Computed values

HSE gives TaBiSn2O6 [R3] a calculated widest gap near the Fermi level of 2.904 eV and a calculated gap between filled and empty levels of 2.904 eV.
MS1 gives a neutral vacancy on the Zn sublattice (site 4 of 6) in Zn3CdS3Te [P3m1] (48 atoms per supercell) (remark: doubtful: the moment doesn't fit the electron count, so bands are partly filled on this k-mesh) a calculated widest gap near the Fermi level of 0.372 eV and a calculated gap between filled and empty levels of 0.000 eV.